Relaxed structures from a DFT study of an ordered monolayer of the phosphonic acid C12H27O3P (R-PO(OH)2 → RPO3H* + H*, R = dodecyl, H* on a surface anion) on bare rutile GeO2(110)

They can include metastable forms, forms that only their symmetry keeps from distorting, and reference structures, such as a clean host or a free molecule. Many lattices were held, and may come from another functional. Learned potentials proposed many of the starting structures, and made any amorphous part.

A slab (24 C, 24 Ge, 54 H, 54 O and 2 P atoms), relaxed in rev-vdW-DF2 with the first 36 atoms held:
158
Lattice="-8.2938 1.6804 0 1.3176 -6.7217 0 0 0 48" pbc="T T F"
O -0.506 -4.201 1
O -6.474 -0.84 1
O -4.149 0.84 1
Ge -1.668 -5.041 2.066
Ge 0.657 -3.361 2.066
Ge -5.311 0 2.066
O -5.138 -5.138 2.163
O -2.813 -3.458 2.163
O -6.492 -3.265 2.162
O -0.488 -1.777 2.163
O -4.167 -1.585 2.162
O -1.841 0.096 2.162
Ge -4.652 -3.361 2.459
Ge -2.327 -1.681 2.459
Ge -0.002 0 2.459
O -0.506 -4.202 3.44
O -6.474 -0.841 3.44
O -4.149 0.84 3.44
O -4.653 -3.361 4.256
O -2.328 -1.681 4.256
O -0.002 0 4.256
Ge -0.506 -4.202 5.282
Ge -6.475 -0.841 5.282
Ge -4.149 0.84 5.282
O -0.955 -6.03 5.391
O -2.383 -4.053 5.39
O -6.923 -2.669 5.391
O -0.058 -2.373 5.39
O -4.598 -0.989 5.391
O -6.026 0.988 5.39
Ge -5.816 -4.201 5.512
Ge -3.49 -2.521 5.512
Ge -1.165 -0.841 5.512
O -4.653 -3.361 6.677
O -2.328 -1.681 6.677
O -0.002 -0.001 6.677
O -0.498 -4.215 7.303
O -6.468 -0.847 7.302
O -4.144 0.828 7.309
Ge -1.67 -5.049 8.527
O -2.781 -3.507 8.548
Ge -7.633 -1.683 8.518
Ge -5.306 -0.006 8.532
O -5.107 -5.182 8.569
Ge -4.643 -3.368 8.63
O -6.516 -3.231 8.603
O -0.456 -1.821 8.559
Ge -2.326 -1.691 8.623
O -4.195 -1.552 8.582
Ge 0.002 -0.009 8.619
O -1.866 0.131 8.593
O -2.837 -5.878 9.794
O -0.522 -4.186 9.769
O -6.479 -0.831 9.774
O -4.586 -3.405 10.53
O -2.317 -1.728 10.505
O -8.27 1.632 10.523
O -6.911 -2.698 11.63
O -0.926 -6.036 11.675
Ge -5.781 -4.216 11.704
Ge -0.485 -4.23 11.679
O -0.031 -2.399 11.738
O -4.595 -1.031 11.694
Ge -6.448 -0.884 11.702
Ge -1.186 -0.871 11.73
Ge -4.121 0.788 11.742
O -2.351 -4.101 11.823
Ge -3.443 -2.54 11.827
O -6.006 0.941 11.804
O 1.3 -6.658 12.967
O -4.707 -3.349 12.988
O -2.284 -1.681 12.98
O -3.986 0.611 13.616
O -0.324 -4.217 13.695
O -6.542 -1.01 13.693
H -7.96 1.246 13.748
H -4.599 -4.006 13.865
H -1.354 -1.889 14.095
P 0.479 -3.111 14.452
O -0.496 -1.891 14.716
O -4.671 -4.985 14.816
H -1.542 -4.384 14.75
P -3.278 -5.584 14.925
O -2.287 -4.439 15.43
H -4.786 -1.105 15.566
H -7.047 -4.073 15.791
H -5.615 -3.055 15.891
H -2.323 -0.408 15.967
C -7.484 -1.98 16.132
C -4.49 -0.198 16.119
C -6.612 -3.213 16.33
H -0.198 -3.816 16.559
H -7.067 -1.099 16.651
C -3.104 -0.384 16.748
H -3.143 -2.537 16.872
H -5.238 -0.016 16.906
H -2.879 0.484 17.397
H -7.162 1.127 17.484
H -4.51 -4.446 17.638
C -3.062 -1.677 17.562
C -6.466 -3.559 17.815
H -0.908 -1.747 17.787
C -5.497 -4.714 18.059
H 0.834 -5.488 18.237
H -3.95 -1.717 18.224
H -1.792 -3.996 18.428
H -6.113 -2.666 18.368
C -1.811 -1.836 18.422
C -1.798 -3.17 19.167
H -1.757 -1.004 19.153
H -5.972 -0.391 19.151
H -4.663 0.79 19.322
C -5.332 -5.095 19.53
H 0.329 -3.234 19.584
H -2.746 -3.276 19.731
C -5.646 0.492 19.738
H -7.63 1.334 19.952
H -0.635 -5.502 20.113
H -5.002 -4.207 20.106
C -0.628 -3.34 20.133
H -4.794 -1.935 20.776
C -0.654 -4.683 20.86
H -0.646 -2.52 20.878
H -3.486 -0.762 20.983
C -5.472 0.075 21.197
H -6.833 -3.084 21.315
H -1.617 -4.786 21.397
C -4.473 -1.066 21.385
H -6.454 -0.225 21.613
C 0.496 -4.876 21.846
H -0.822 -0.314 21.792
H -5.144 0.95 21.792
H -3.636 -3.512 22.428
C 0.457 -6.23 22.552
H 0.468 -4.067 22.603
H -2.331 -2.34 22.65
C -4.318 -1.501 22.842
H -5.731 -4.625 23.046
C -3.322 -2.643 23.04
H -0.516 -6.346 23.068
H -5.305 -1.803 23.241
H 0.269 -1.867 23.455
H -3.998 -0.633 23.45
C -6.705 -4.753 23.558
H -2.457 -5.092 24.096
C -8.062 0.599 24.235
H -6.753 -3.96 24.33
H -1.167 -3.9 24.374
C -3.185 -3.078 24.499
C -2.176 -4.209 24.694
H -0.741 -1.205 24.745
H -5.944 0.477 24.743
H -4.174 -3.392 24.878
H -2.889 -2.205 25.111
C -6.926 0.382 25.234
H -2.114 -4.526 25.747
H -6.974 -0.618 25.694
H -6.966 1.127 26.046

A slab (24 C, 24 Ge, 54 H, 54 O and 2 P atoms), relaxed in rev-vdW-DF2 with the first 36 atoms held:
158
Lattice="-8.2938 1.6804 0 1.3176 -6.7217 0 0 0 48" pbc="T T F"
O -0.506 -4.201 1
O -6.474 -0.84 1
O -4.149 0.84 1
Ge -1.668 -5.041 2.066
Ge 0.657 -3.361 2.066
Ge -5.311 0 2.066
O -5.138 -5.138 2.163
O -2.813 -3.458 2.163
O -6.492 -3.265 2.162
O -0.488 -1.777 2.163
O -4.167 -1.585 2.162
O -1.841 0.096 2.162
Ge -4.652 -3.361 2.459
Ge -2.327 -1.681 2.459
Ge -0.002 0 2.459
O -0.506 -4.202 3.44
O -6.474 -0.841 3.44
O -4.149 0.84 3.44
O -4.653 -3.361 4.256
O -2.328 -1.681 4.256
O -0.002 0 4.256
Ge -0.506 -4.202 5.282
Ge -6.475 -0.841 5.282
Ge -4.149 0.84 5.282
O -0.955 -6.03 5.391
O -2.383 -4.053 5.39
O -6.923 -2.669 5.391
O -0.058 -2.373 5.39
O -4.598 -0.989 5.391
O -6.026 0.988 5.39
Ge -5.816 -4.201 5.512
Ge -3.49 -2.521 5.512
Ge -1.165 -0.841 5.512
O -4.653 -3.361 6.677
O -2.328 -1.681 6.677
O -0.002 -0.001 6.677
O -2.846 -5.862 7.305
O -0.517 -4.185 7.301
O -6.488 -0.823 7.302
Ge -1.673 -5.032 8.522
Ge 0.647 -3.353 8.524
Ge -5.32 0.008 8.517
O -1.882 0.148 8.534
Ge 1.301 -6.709 8.621
O -5.116 -5.165 8.607
O -2.794 -3.488 8.606
Ge -4.663 -3.345 8.634
O -6.527 -3.213 8.553
O -0.466 -1.81 8.588
Ge -2.336 -1.666 8.632
O -4.204 -1.534 8.552
O -0.505 -4.213 9.775
O -6.456 -0.851 9.775
O -4.144 0.823 9.781
O 1.254 -6.671 10.495
O -4.691 -3.287 10.545
O -2.373 -1.585 10.518
O -0.069 -2.341 11.629
Ge -2.864 -5.83 11.686
Ge -5.862 -4.194 11.721
Ge -0.552 -4.146 11.71
O -2.411 -4.005 11.651
O -6.953 -2.639 11.746
Ge -6.512 -0.818 11.69
O -6.052 0.996 11.682
O -1.01 -5.961 11.832
Ge -3.479 -2.446 11.773
Ge -1.175 -0.796 11.81
O -4.645 -0.934 11.882
O -6.948 -5.024 12.961
O -4.64 -3.356 13.014
O -2.311 -1.659 12.989
H -4.129 -4.071 13.495
O -3.098 -5.498 13.657
O -0.574 -3.983 13.667
O -6.686 -0.976 13.731
H -6.975 -4.125 14.097
H -2.455 -0.807 14.087
P 0.706 -3.713 14.479
H -5.619 -0.692 14.679
O -6.849 -3.365 14.819
O -2.509 -0.049 14.863
P -3.908 0.598 14.973
O -4.928 -0.498 15.435
H -0.037 -0.998 15.613
H -4.065 -3.413 15.807
H -1.77 -4.178 16.005
H -1.439 -1.982 16.02
C 0.447 -3.051 16.133
C -2.545 -4.906 16.273
C -0.389 -1.788 16.299
H -6.821 -1.202 16.503
H -4.717 -4.873 16.568
C -3.861 -4.174 16.581
H 0.053 -3.882 16.741
H -2.195 -5.454 17.166
H 0.245 -6.044 17.332
H -4.867 -1.715 17.527
C -0.317 -1.295 17.748
H -2.307 -0.476 17.861
C -3.75 -3.504 17.956
H -2.783 -2.967 18.016
C -1.267 -0.141 18.05
H -7.571 0.691 17.977
H -5.852 -3.022 18.202
C -4.868 -2.519 18.284
H -0.539 -2.137 18.435
H -3.703 -4.291 18.735
H -0.678 -4.396 19.07
H -5.585 0.015 19.232
C 0.168 -6.344 19.482
H -1.85 -5.585 19.656
H -7.092 -4.31 19.663
C -4.709 -1.911 19.678
C -0.814 -5.219 19.8
H -3.68 -1.514 19.787
H -6.74 -1.172 19.851
C -5.706 -0.794 19.981
H -1.308 -0.457 20.193
H -4.804 -2.705 20.445
H -1.524 -2.719 20.776
H -5.07 -4.988 20.967
C -0.67 -4.658 21.213
H 0.365 -4.293 21.36
H -2.69 -3.898 21.384
C -5.547 -0.216 21.386
C -1.654 -3.53 21.52
H -4.509 0.147 21.519
H -7.562 0.555 21.561
C -6.524 0.915 21.702
H -0.807 -5.474 21.949
H -5.677 -1.027 22.131
H -2.336 -1.007 22.511
H -5.879 -3.293 22.732
C -1.497 -2.958 22.927
C -5.047 -5.254 23.117
H -0.46 -2.593 23.061
H -3.513 -2.187 23.096
C -2.475 -1.828 23.243
H -4.008 -4.898 23.258
H -7.058 -4.477 23.304
C -6.019 -4.125 23.452
H -1.627 -3.769 23.67
H -6.501 0.646 23.847
H -1.848 -6.026 24.256
H -6.722 -1.625 24.507
C -2.324 -1.275 24.66
H -1.285 -0.924 24.804
C -5.86 -3.594 24.877
H -4.346 -0.482 24.869
H -4.821 -3.241 25.018
C -3.302 -0.141 24.962
H 0.41 -4.498 25.125
C -6.841 -2.47 25.206
H -2.469 -2.096 25.387
H -5.996 -4.428 25.59
H -3.169 0.256 25.981
H -6.693 -2.083 26.226

A slab (12 C, 16 Ge, 27 H, 35 O and 1 P atoms), relaxed in rev-vdW-DF2 with the first 24 atoms held:
91
Lattice="-5.9684 3.3609 0 -4.6508 -3.3609 0 0 0 48" pbc="T T F"
O -6.474 -0.84 1
O -4.149 0.84 1
Ge -5.311 0 2.066
Ge -2.986 1.681 2.066
O -4.167 -1.585 2.162
O -8.781 -0.097 2.163
O -1.841 0.096 2.162
O -6.456 1.584 2.163
Ge -2.327 -1.681 2.459
Ge -0.002 0 2.459
O -6.474 -0.841 3.44
O -4.149 0.84 3.44
O -2.328 -1.681 4.256
O -0.002 0 4.256
Ge -6.475 -0.841 5.282
Ge -4.149 0.84 5.282
O -4.598 -0.989 5.391
O -8.351 -0.693 5.39
O -2.272 0.692 5.391
O -6.026 0.988 5.39
Ge -3.49 -2.521 5.512
Ge -1.165 -0.841 5.512
O -2.328 -1.681 6.677
O -0.002 -0.001 6.677
O -6.459 -0.859 7.303
O -4.142 0.829 7.309
Ge -5.309 -0.011 8.531
Ge -2.977 1.676 8.522
O -4.187 -1.55 8.594
O -8.745 -0.143 8.55
O -1.867 0.123 8.601
O -6.423 1.532 8.556
Ge -8.287 1.666 8.637
Ge -5.962 3.35 8.612
O -6.489 -0.834 9.785
O -4.149 0.856 9.778
O -5.929 3.303 10.487
O -8.258 1.614 10.551
O -4.58 -1.028 11.611
Ge -6.444 -0.87 11.743
O -2.259 0.678 11.719
Ge -4.121 0.801 11.68
Ge -7.095 2.515 11.735
O -8.315 -0.738 11.84
Ge -9.47 0.774 11.775
O -5.995 0.96 11.758
O -2.344 -1.669 13.025
O -5.985 3.329 12.969
H -2.851 -0.947 13.494
O -6.307 -0.779 13.684
O -4.049 0.48 13.656
H -5.938 2.305 14.146
P -5.364 0.185 14.451
O -6.015 1.557 14.858
H -3.977 -2.3 15.08
H -2.883 -1.136 15.852
C -3.856 -1.65 15.963
C -4.987 -0.614 16.017
H -5.933 -1.093 16.322
H -8.539 -0.692 16.363
H -4.769 0.177 16.753
H -4.769 -3.129 17.241
C -3.841 -2.525 17.218
C -8.601 -0.098 17.297
H -7.674 0.506 17.341
H -2.717 0.786 17.709
H -3.867 -1.884 18.122
C -8.67 -1.033 18.506
H -4.955 1.735 18.452
C -2.827 1.381 18.638
H -6.545 -1.388 18.728
H -1.654 -1.123 19.05
H -8.757 -0.429 19.431
H -3.873 -0.154 19.751
C -2.937 0.434 19.834
C -1.749 -0.517 19.972
H -0.813 0.072 20.042
H -6.518 0.378 20.393
H -3.041 1.03 20.761
H -8.756 1.325 21.112
C -7.821 1.916 21.182
C -6.632 0.967 21.325
H -5.7 1.559 21.422
H -5.434 -1.542 21.725
H -1.948 -0.837 22.103
H -7.683 -0.576 22.415
C -6.749 0.012 22.513
C -5.553 -0.932 22.637
H -4.617 -0.367 22.778
H -6.858 0.6 23.443
H -5.661 -1.62 23.489

A slab (12 C, 16 Ge, 27 H, 35 O and 1 P atoms), relaxed in rev-vdW-DF2 with the first 24 atoms held:
91
Lattice="4.6508 3.3609 0 -3.643 5.0413 0 0 0 48" pbc="T T F"
O 0.502 4.201 1
O 2.828 5.882 1
Ge -0.661 3.361 2.066
Ge 1.665 5.041 2.066
O 0.484 1.776 2.162
O 2.809 3.457 2.162
O -1.805 4.944 2.163
O 0.52 6.625 2.163
Ge 2.324 1.68 2.459
Ge 4.649 3.361 2.459
O 0.502 4.2 3.44
O 2.827 5.881 3.44
O 2.323 1.68 4.256
O 4.649 3.361 4.256
Ge 0.501 4.2 5.282
Ge 2.827 5.881 5.282
O 0.053 2.372 5.391
O 2.378 4.053 5.391
O -1.375 4.349 5.39
O 0.95 6.029 5.39
Ge 1.161 0.84 5.512
Ge 3.486 2.52 5.512
O 2.323 1.68 6.677
O 4.649 3.36 6.677
O -1.828 2.532 7.309
O 0.491 4.21 7.304
Ge -0.665 3.366 8.534
Ge 1.661 5.046 8.521
Ge 2.321 1.688 8.637
O 0.456 1.826 8.569
Ge 4.639 3.37 8.613
O 2.771 3.5 8.551
O -1.781 4.912 8.599
O 0.545 6.591 8.585
O 0.511 4.208 9.775
O 2.828 5.858 9.788
O 4.599 3.409 10.49
O 2.322 1.723 10.55
O -1.403 4.358 11.626
Ge 1.125 0.853 11.725
O 0.066 2.416 11.723
Ge 0.469 4.234 11.695
Ge 2.825 5.879 11.728
Ge 3.509 2.575 11.786
O 2.329 4.069 11.829
O 0.95 6.038 11.752
O 0.022 0.038 12.961
O -1.295 6.723 13.031
H -0.774 6.028 13.521
O -1.7 2.531 13.651
O 0.141 4.361 13.699
H -2.827 4.793 14.234
P -0.993 3.625 14.483
O -2.091 4.658 14.96
H 1.551 2.255 15.124
H 1.679 3.831 15.893
C 1.228 2.828 16.004
C -0.3 2.953 16.004
H -0.776 1.967 16.151
H -0.116 6.348 16.396
H -0.648 3.604 16.825
H 3.773 2.883 17.152
C 1.733 2.146 17.273
C -0.399 6.959 17.277
H 1.225 1.168 17.382
H 1.863 5.374 17.722
H 1.448 2.743 18.162
H -2.522 3.598 18.462
C 1.583 6.003 18.59
C 0.081 6.273 18.556
H -0.464 5.316 18.684
H 3.827 4.414 19.067
H -0.199 6.893 19.43
H -0.556 2.638 19.8
C -1.109 1.686 19.929
C 2.041 5.325 19.882
H 1.49 4.373 20.01
H -2.504 5.176 20.388
H 1.757 5.956 20.746
C -0.654 1.011 21.223
H 1.393 1.705 21.157
C 0.85 0.745 21.266
H 3.45 3.415 21.347
H -0.513 4.216 21.69
H -0.943 1.639 22.088
C -2.324 5.086 22.542
H -0.256 5.778 22.496
C -0.817 4.831 22.554
H -2.865 4.127 22.65
H -2.607 5.696 23.419
H -0.497 4.308 23.469

A slab (12 C, 16 Ge, 27 H, 35 O and 1 P atoms), relaxed in rev-vdW-DF2 with the first 24 atoms held:
91
Lattice="-5.9684 3.3609 0 -4.6508 -3.3609 0 0 0 48" pbc="T T F"
O -6.474 -0.84 1
O -4.149 0.84 1
Ge -5.311 0 2.066
Ge -2.986 1.681 2.066
O -4.167 -1.585 2.162
O -8.781 -0.097 2.163
O -1.841 0.096 2.162
O -6.456 1.584 2.163
Ge -2.327 -1.681 2.459
Ge -0.002 0 2.459
O -6.474 -0.841 3.44
O -4.149 0.84 3.44
O -2.328 -1.681 4.256
O -0.002 0 4.256
Ge -6.475 -0.841 5.282
Ge -4.149 0.84 5.282
O -4.598 -0.989 5.391
O -8.351 -0.693 5.39
O -2.272 0.692 5.391
O -6.026 0.988 5.39
Ge -3.49 -2.521 5.512
Ge -1.165 -0.841 5.512
O -2.328 -1.681 6.677
O -0.002 -0.001 6.677
O -6.469 -0.847 7.305
O -4.151 0.841 7.306
Ge -5.311 -0.002 8.531
Ge -2.984 1.679 8.523
O -4.193 -1.543 8.577
O -8.749 -0.135 8.571
O -1.871 0.131 8.582
O -6.43 1.539 8.574
Ge -8.296 1.677 8.638
Ge -5.968 3.358 8.611
O -6.481 -0.844 9.78
O -4.145 0.847 9.781
O -5.959 3.347 10.488
O -8.298 1.666 10.552
O -4.587 -1.006 11.67
Ge -6.456 -0.854 11.714
Ge -1.147 -0.82 11.732
O -2.275 0.697 11.749
Ge -4.136 0.823 11.708
O -6.018 0.978 11.703
O -8.327 -0.715 11.785
Ge -9.484 0.792 11.773
O -2.367 -1.646 13.004
O -5.987 3.332 12.97
O -6.363 -0.723 13.673
O -4.174 0.699 13.658
H -7.889 1.233 13.74
H -6.04 2.375 14.156
P -5.44 0.27 14.427
O -6.258 1.584 14.809
H -4.09 -2.193 15.032
H -2.953 -1.059 15.783
C -3.929 -1.558 15.92
C -5.032 -0.495 15.997
H -5.98 -0.943 16.343
H -8.628 -0.618 16.306
H -4.771 0.306 16.709
H -4.845 -3.032 17.201
C -3.912 -2.437 17.171
C -8.68 -0.02 17.238
H -7.748 0.577 17.272
H -2.775 0.88 17.65
H -3.923 -1.8 18.077
C -8.743 -0.953 18.449
H -5.025 1.811 18.399
C -2.895 1.468 18.582
H -6.617 -1.296 18.682
H -1.723 -1.04 18.979
H -8.832 -0.347 19.373
H -3.942 -0.076 19.68
C -3.008 0.513 19.77
C -1.819 -0.438 19.904
H -0.883 0.152 19.975
H -6.586 0.455 20.313
H -3.114 1.101 20.702
H -2.855 -1.963 21.039
C -1.92 -1.372 21.11
C -6.698 1.041 21.246
H -5.767 1.634 21.343
H -5.498 -1.469 21.644
H -2.014 -0.768 22.033
H -7.747 -0.503 22.334
C -6.814 0.084 22.432
C -5.618 -0.86 22.556
H -4.682 -0.295 22.699
H -5.727 -1.549 23.408
H -6.923 0.67 23.363
